Within r2SCAN+rVV10, SrMnTeO6 (P312) is found to have a ΔH_f of -2.1 eV per atom. Within MACE-MPA-0 (machine-learned potential), VAu3 (Pm-3m) is found to have a ΔH_f of 0.1 eV per atom. BeCu4S5 (R3m) was studied in GGA-PBEsol, where its ΔH_f equals -0.4 eV per atom. Cs2NiBi2 (Cmcm) was studied in HSE06 hybrid DFT, where its ΔH_f equals -0.3 eV per atom. BaScGeF (P4/nmm) was studied in SG4, where its ΔH_f equals -1.8 eV per atom. Within MS-B86bl, Ca3TaTi2O9 (P-3m1) (remark: doubtful: it includes the strain energy of another functional's geometry) is found to have a ΔH_f of -2.9 eV per atom. RuAu7 (Fm-3m) was studied in r2SCAN meta-GGA, where its ΔH_f equals 0.2 eV per atom. Within HSE06 hybrid DFT, AgLi2LaBi2 (P-3m1) is found to have a ΔH_f of -0.7 eV per atom. Co2N (dicobalt nitride) (Pnnm) was studied in MACE-MPA-0 (machine-learned potential), where its ΔH_f equals 0.0 eV per atom. AlScPt2Ga2 (P-3m1) was studied in GGA-PBEsol, where its ΔH_f equals -0.8 eV per atom. Within PET-MAD-S 1.6 (machine-learned potential), Hg2NBr (bromide of Millon's base) (P63/mmc) is found to have a ΔH_f of 0.1 eV per atom. Experiment gives Hg2NBr (phase not stated) a formation enthalpy of 15 kcal/mol. Within PET-OMAD-S (machine-learned potential), NbHfPt2Se8 (C2/m) (remark: doubtful: it includes the strain energy of another functional's geometry) is found to have a ΔH_f of -0.7 eV per atom.